Calculated properties

Task: estimate the HSE12 result for Al2InBAs4 in R3m.
Answer: calculated lowest direct bandgap 0.364 eV and orientationally averaged effective hole mass (harmonic average) 0.161 m0

Task: estimate the PBEsol result for Sn2Ge3 in Cm.
Answer: density of electronic states g(E) within roughly 0.4 eV on either side of the Fermi level 0.109 states/eV per atom

Task: estimate the PET-OMat-S (machine-learned potential) result for a neutral Ba vacancy (V(Ba)) (site 1 of 2) in Ta2Ba3NaO9 in P-3m1 (30-site supercell, all Δμ = 0 relative to the elemental phases).
Answer: defect formation enthalpy ΔH_f 7.68 eV

Q: What does r2SCAN give for NiPd2CoFe3Mn in C2/m?
A: The density of electronic states g(E) within roughly 0.4 eV on either side of the Fermi level is 0.725 states/eV per atom, the spin polarization around the Fermi energy is -63.23 % and the largest on-site spin moment is 3.682 Bohr magnetons.

Q: What does r2SCAN give for the (110) surface of TaCu2Al in P4/mmm (6.1 Å film)?
A: The surface formation energy is 2.01 J m-2.

Q: What does mTASK give for a neutral Al vacancy (V(Al)) (site 2 of 3) in Al4Ga2AsSb5 in Pmm2 (simulation box of 24 atoms)?
A: The calculated maximum gap around the Fermi energy is 0.674 eV and the calculated energy of the lowest unoccupied state relative to the highest occupied state is 0.000 eV.

Q: What does r2SCAN give for the Al3ZnNb2 (10-10) surface in P63/mmc (4.4 Å slab)?
A: The density of electronic states g(E) within roughly 0.2 eV on either side of the Fermi level is 0.939 states/eV per atom.

Q: What does PBEsol give for P substituting for Bi in Hf3Zr3ZnBi2 in P31m (1 in 12)?
A: The density of electronic states g(E) within roughly 0.4 eV on either side of the Fermi level is 0.630 states/eV per atom.

Task: estimate the HSEsol+SOC result for WYO4 in Cmmm.
Answer: density of electronic states g(E) within roughly 0.4 eV on either side of the Fermi level 0.330 states/eV per atom

Q: What does r²SCAN-L give for Pt8W in I4/mmm (remark: doubtful: it includes the strain energy of another functional's geometry)?
A: The formation energy is -0.17 eV per atom.

Task: estimate the LDA result for Sn substituting for Al (Sn(Al)) (12-fold site) in Al16Ni7Ti6 in Fm-3m (1 out of 16) (remark: doubtful: it includes the strain energy of another functional's geometry).
Answer: substitutional energy 1.01 eV

Task: estimate the r2SCAN result for Cs4CrSe3S in Cm.
Answer: calculated band gap 1.12 eV